## Ga3≡N• dangling bond near the Si3N4/polar GaN interfaces, 0.8 Å into the GaN from interface 2, the N face, (000-1), of GaN against Si3N4, total charge 0, reaction: N• + H2 → N-H + H
RPBE results
remark: one path at one site in one model; the released atom ends up bonded, not free; not checked against measurements
energy of the transition state relative to the neutral dangling bond alone and H2 in the gas: 0.94 eV
reaction energy from separated reactants to separated products: -0.06 eV